With r²SCAN+rVV10, we obtain for the reaction 2 CH3SO3* → C2H6SO3* + SO3* at a full inhibitor layer of methanesulfonic acid (bound by MeSO3H → CH3SO3* + ½ H2; 5.6 per nm²) on bare TiN(100) (1.78 nm² cell) (remark: this method missed its lab check on layers' densities and losses) an activation energy Ea of 3.00 eV. Calculations on the reaction Mo(CO)6 → MoC6O6* (in which its C bonds to the surface's O) on amino-functionalized HfO2(001) (monoclinic phase, μ-NH2 coverage 3.8/nm², μ-OH coverage 3.8/nm²) (1.06 nm² cell) with HSE06-D3(BJ)//r²SCAN+rVV10 (remark: r2SCAN+rVV10 missed its lab check on barriers; the slab has a lower form) yield an activation energy from the adsorbed state of 0.66 eV and an apparent activation energy relative to the separated reactants of -0.10 eV.